formula	case	method	remark	result
CrVO4-type InPO4	O_i	DFT-HSE06	further charges may be stable	transition level above valence band (0/-2) 3.37 eV; transition level below conduction band (0/-2) 1.09 eV
bulk 2H-MoS2	Fe interstitial migration, charge state +1, unpaired electrons: 3	DFT-HSE06	-	migration barrier (within the (0 0 1) plane) 0.39 eV